Calculated properties

Formula  Symmetry  Case  Method  Result
TlZrTe₂  R3m, rhombohedral  NSP calculation  r2SCAN+rVV10  E_f -0.8 eV atom⁻¹
wurtzite LaN  P63mc  -  HSE06 hybrid DFT  theoretical direct gap E_g^dir 2.34 eV
KLiZnO₂  I4̄m2, tetragonal  -  r2SCAN meta-GGA  E_f -1.7 eV atom⁻¹
Ba₂EuO₃  P3̄m1, trigonal  -  r2SCAN, with faces that PET-OMat relaxed and DFT didn't  nanoparticle formation energy at a size of 5 nm, from slabs relaxed only with a machine-learned interatomic potential -2.781 eV atom⁻¹